Simulation summary

At the DFT-r2SCAN level, V$_{3}$GeN$_{2}$ (space group P6$_{3}$/mmc) (lattice fixed to that of Ti$_{3}$GeN$_{2}$) (remark: doubtful) shows a magnetic moment per atom of 0.33 Bohr magnetons per atom.